Computed values

compound; case; theory; remark; surface energy σ [J/m^2]
α-Po(311) slab; thickness t = 8.0 Å; PBEsol+SOC; doubtful: it includes the strain energy of another functional's geometry; 0.33